At the HSE06 level, tetragonal Sr2Pt4Si3 (I-4m2, #119) shows a near-Fermi-level density of states (DOS, window half-width ≈ 0.2 eV) of 0.404 states/eV per atom.
According to HSE06+D3, monoclinic C7H5P (Pc, #7) has a density of 1.235 g cm⁻³, a mean nearest-neighbor separation of 1.163 Å, a lattice parameter a of 4.029 Å, a lattice parameter b of 5.758 Å, a cell parameter along the c axis of 14.00 Å and an angle between the a and c axes of the conventional cell of 95.73 °.
At the PET-OMAD-S (machine-learned potential) level, Ta2Nb2VN5 (P-6m2) (-1.5% biaxial strain in the (0001) plane) shows a volume per atom of 10.0 Å3/atom.
According to optPBE-vdW, hexagonal Y3PdIn5 (P-62m, #189) (+1.5% uniaxial strain along [1-100], other dimensions held) has a near-Fermi-level density of states (DOS, window half-width ≈ 0.2 eV) of 0.352 states/eV per atom.
According to PBEsol+DMFT, hexagonal Mn3Sn (P63/mmc, #194) has a maximum long-time d-shell magnetic moment in the paramagnetic phase of 2.024 μB and an instantaneous d-shell moment (maximum over sites) of 2.688 μB.
At the PBEsol level, B20 RhGe (P213, #198) shows a near-Fermi-level density of states (DOS, window half-width ≈ 0.2 eV) of 0.268 states/eV per atom and a structural energy difference relative to the Pnma form of 33.17 meV per atom.
At the r2SCAN level, orthorhombic NdCo2Cd (Pmma, #51) (remark: 4f moments left out) shows a net magnetic moment μ of 0.77 μB per atom.
According to HISS, orthorhombic Co5Al7 (Amm2, #38) (+1.5% shear strain between [100] and [010]) has a theoretical band gap Eg of 0.00 eV.
At the MS-PBEl level, trigonal TiCo2IrSi5 (P3m1, #156) shows a volume per atom of 14.0 Å3/atom.
At the HSE06 level, monoclinic AgZrPO5 (C2/c, #15) shows a theoretical minimum direct band gap of 4.705 eV.
According to HSEsol, monoclinic NbSTe (Cm, #8) has a theoretical band gap Eg of 0.00 eV.
According to rigid-ion Morse (force field), cubic ordered Sn0.5Si0.5O2 (F-43m, #216) has a wavenumber of the lowest-lying optical phonon at the Brillouin zone centre (negative if imaginary) of 76.63 1/cm.
According to rVV10, hexagonal Ni7Ge (P-6m2, #187) (+1.2% biaxial strain in the (0001) plane) has a net magnetic moment μ of 0.34 μB per atom.
At the PBEsol level, trigonal Mg3Cd2HgSe6 (P3m1, #156) (at 4 GPa) shows a hole effective mass (harmonic mean over directions) of 0.320 m_0.
According to PBEsol, NiAgCu2 (P2/m) has a volume per atom of 12.5 Å3/atom.
At the PBEsol level, rhombohedral CeNF (R-3m, #166) (+5.4% shear strain between [1-100] and [0001]) (remark: doubtful) shows a hole effective mass (harmonic mean over directions) of 1.403 m_0.
At the PBEsol level, KNaTa2O6 (Amm2) (+1.5% biaxial strain in the (001) plane) (remark: without LO-TO splitting) shows a highest Γ-point phonon frequency of 813 1/cm.
At the PBEsol level, hexagonal VZnGa (P63/mmc, #194) (at 6 GPa) shows a near-Fermi-level density of states (DOS, window half-width ≈ 0.2 eV) of 0.607 states/eV per atom, a spin polarization near the Fermi level of 42.55 %, a largest atomic spin magnetic moment of 0.897 μB, a MAE (positive for easy axis) of -0.067 meV per atom, a magnetocrystalline anisotropy energy density (positive for an easy axis) of -0.811 MJ/m³ and an orbital moment of the most magnetic element of -0.013 μB.
At the Stillinger-Weber (force field) level, tetragonal ordered HgSe0.2Te0.8 (I-4m2, #119) (+1.8% shear strain between [001] and [110]) shows an E_strain of 0.603 meV per atom and a τ of 0.326 GPa.
According to HSE06, hexagonal HfCuPb (P63/mmc, #194) (remark: without LO-TO splitting) has a highest Γ-point phonon frequency of 182 1/cm.
According to rVV10, triclinic C10H9N3 (P-1, #2) (at 2 GPa) (remark: doubtful) has an electron effective mass m* of 6.95 m_0.
At the TM level, triclinic C14H8Fe2N6O4S4 (P-1, #2) (at 6 GPa) shows a largest atomic spin magnetic moment of 1.916 μB.
At the r2SCAN-L level, tetragonal Fe4Ni2GaGe (P-4m2, #115) shows a net magnetic moment μ of 1.27 μB per atom.
At the PET-OMat-S (machine-learned potential) level, YNi2Pb (P63/mmc) shows a wavenumber of the lowest-lying optical phonon at the Brillouin zone centre (negative if imaginary) of 72.51 1/cm.